DFT results

a (11-21) grain boundary in Ru by r2SCAN (on a learned potential's structure, coarse mesh, grain ang: 16, relaxed ang: 10) -> boundary energy 1.01 J/m²